Simulation summary

Formula & Symmetry & Case & Functional & Remark & Result \\
\hline
Cu$_2$ScSi$_2$ & #139 & - & HISS & - & D(E) averaged from about 0.2 eV below to about 0.2 eV above E$_F$ 0.160 states/eV per atom \\
RhAl3 & Pmmn & - & r²SCAN & - & atomic volume 14.3 Å^3/atom \\
Ag$_2$CaS$_2$ & #141 & - & GGA-PBEsol & - & G$_{VRH}$ 19.86 GPa; Young's modulus (Voigt–Reuss–Hill average) 52.75 GPa; elastic tensor component C$_{11}$ 74.80 GPa; elastic tensor component C$_{12}$ 22.06 GPa; elastic tensor component C$_{13}$ 40.44 GPa \\
ordered BaSe$_{0.5}$Te$_{0.5}$ & #166 & lattice fixed to that of Pb$_2$SeTe & GGA-PBEsol & - & frequency of the lowest Γ-point optical mode (negative values denote imaginary frequencies) 109.6 cm^-1 \\
Ge$_2$As$_2$Te$_5$ & #164 & - & LDA & - & atomic volume 26.4 Å^3/atom \\
K$_2$Mg$_2$PBi & #99 & - & PET-MAD-S 1.6 (machine-learned potential) & - & atomic volume 28.9 Å^3/atom \\
RhCsTe$_2$ & #166 & - & r²SCAN & - & orientationally averaged effective hole mass (harmonic average) 0.758 m_0 \\
Y2BiSbSe6 & Pm & - & r²SCAN & doubtful & static k value 28.3 \\
PdCs$_2$F$_6$ & #164 & at a pressure of 10 GPa & r²SCAN & - & static k value 4.7 \\
ScGa2AlO6 & R-3 & - & MACE-MPA-0 (machine-learned potential) & - & ΔH$_f$ -2.63 eV atom⁻¹ \\
VZr$_3$CN & #44 & lattice fixed to that of Ti$_3$VCN & PBEsol+DMFT & - & calculated E$_{gap}$ 0.00 eV \\
bismuth telluride & #167 & - & r²SCAN & - & frequency of the lowest Γ-point optical mode (negative values denote imaginary frequencies) 14.16 cm^-1 \\